We ran HSE03 on Pt substituting for Pd (site 4 of 5) in TaFePd14 (P4/mmm) (1 in 28) and found that its density of states within about 0.4 eV of the Fermi energy is 0.603 states/eV per atom, its spin polarization P close to the Fermi level is -26.52 %, its total spin magnetic moment of the cell is 10.43 μB and its maximum site-projected spin moment is 3.844 μB.

When B_C in NaCN4H3O (#51) (1-in-4 replacement) is calculated with r2SCAN+D3(BJ), the total spin magnetic moment of the cell is 1 μB and the maximum site-projected spin moment is 0.149 μB.